At the rVV10 level, a 2D slab of gold(I) iodide (AuI) [#12] (2 layers) shows a cleavage energy E_cl of 0.28 J m⁻². According to r2SCAN+D3(BJ), vanadium at the hafnium position (next to 3 S and 3 Se) in ordered HfS0.5Se1.5 [#156] (1 in 8) (remark: doubtful: the moment doesn't fit the electron count, so bands are partly filled on this k-mesh) has a total spin magnetic moment of the cell of 1.248 Bohr magnetons and a highest spin moment of any atom of 1.488 Bohr magnetons. According to HSE06, a (110) slab of AlRu3Nb2 [#123] (8.7 Å film) has a work function Φ of 4.50 eV. According to MACE-MPA-0+D3(BJ) (machine-learned potential), a sheet of Sn3PtS8 [R-3m] (1 layer) has a cleavage energy E_cl of 0.39 J m⁻².